Computed values

Rh₂LaSi₂ (I4/mmm, #139), (105) facet
functional: r²SCAN
surface energy per unit area: 1.49 J m⁻²

Ni₃B₁₂S₈ (R3̄m, #166), (112̄0) facet, spin-unpolarized
functional: r²SCAN
remark: may be polar
surface energy per unit area: 0.88 J m⁻²

AlNiAc (P6̄2m, #189), (112̄1) facet, spin-unpolarized
functional: r²SCAN
surface energy per unit area: 1.00 J m⁻²

antifluorite Li₂Se, (111) facet
functional: r2SCAN+rVV10
surface energy per unit area: 0.42 J m⁻²

Cu₄Rb₃Se₄ (C2/m, #12), (001) facet
functional: GGA-PBE
surface energy per unit area: 0.20 J m⁻²

BaMg2(SO4)3 (R-3c), (01-12) surface
functional: r²SCAN
surface energy per unit area: 0.56 J m⁻²

AlScF₆ (R3̄, #148), (112̄0) facet
functional: r2SCAN+rVV10
surface energy per unit area: 1.07 J m⁻²

CaGaGeH (P3m1), (01-12) surface
functional: r2SCAN+rVV10
remark: may be polar
surface energy per unit area: 1.02 J m⁻²

RhB (P6₃/mmc, #194), (101̄2) facet
functional: GGA-PBE
surface energy per unit area: 1.82 J m⁻²

Sn₄As₃ (R3̄m, #166), (0001) facet
functional: r2SCAN+rVV10
surface energy per unit area: 0.51 J m⁻²

In₂PdLi (Fm3̄m, #225), (111) facet
functional: r2SCAN+rVV10
surface energy per unit area: 0.95 J m⁻²

Nb₃Sb₄Te₃ (Im3̄m, #229), (111) facet
functional: r²SCAN
surface energy per unit area: 0.79 J m⁻²

Ca3Al2Ge2 (Immm), (010) surface
functional: GGA-PBE
surface energy per unit area: 0.48 J m⁻²

Pd₂YSi₂ (I4/mmm, #139), (103) facet
functional: r²SCAN
surface energy per unit area: 1.37 J m⁻²

Ga₂YSr (Pmmn, #59), (001) facet
functional: GGA-PBE
surface energy per unit area: 0.30 J m⁻²

Pd₂AcSi₂ (I4/mmm, #139), (100) facet
functional: r²SCAN
surface energy per unit area: 1.25 J m⁻²

MgTaAsS (P63mc), (10-10) surface
functional: r²SCAN
surface energy per unit area: 0.65 J m⁻²

Rh₃Ac₂Li (R3̄m, #166), (213̄1) facet
functional: r²SCAN
surface energy per unit area: 0.96 J m⁻²

BeRh (Pm3̄m, #221), (210) facet
functional: r²SCAN
surface energy per unit area: 2.54 J m⁻²

Al₂RaGe₂ (P3̄m1, #164), (101̄1) facet
functional: r²SCAN
surface energy per unit area: 0.44 J m⁻²

MgPt6Cd (Fm-3m), (111) surface
functional: GGA-PBE
surface energy per unit area: 1.27 J m⁻²

BiRh₃La₂ (R3̄m, #166), (101̄1) facet
functional: r2SCAN+rVV10
surface energy per unit area: 0.91 J m⁻²

BaCN₂ (R3̄m, #166), (011̄2) facet
functional: r2SCAN+rVV10
surface energy per unit area: 0.40 J m⁻²

Th3Sn2 (P4/mbm), (111) surface
functional: GGA-PBE
surface energy per unit area: 1.17 J m⁻²